DFT results

1. CrSbO5 (C2/c), T/K = 300: r2SCAN+U frequency below which heat is carried in 100 nm grains (50%) 76 cm-1, frequency below which heat is carried in 100 nm grains (90%) 200 cm-1
2. MnPO4F (P-1), T/K = 300: r2SCAN+U frequency below which heat is carried in 100 nm grains (50%) 111 cm-1, frequency below which heat is carried in 100 nm grains (90%) 322 cm-1
3. Zn2As2O7 (C2/c), T/K = 300: DFT-r2SCAN frequency below which heat is carried in 100 nm grains (50%) 59 cm-1, frequency below which heat is carried in 100 nm grains (90%) 217 cm-1
4. Y3ONTe2 (Pnma), at 600 K: DFT-r2SCAN frequency below which heat is carried in 100 nm grains (50%) 57 cm-1, frequency below which heat is carried in 100 nm grains (90%) 202 cm-1